[HSE06] Hf3Rh (space group Pm-3n) (remark: doubtful: it includes the strain energy of another functional's geometry): enthalpy of formation = -0.33 eV/atom
[r2SCAN] Na2Te5 (space group C2/m, no. 12): enthalpy of formation = -0.47 eV/atom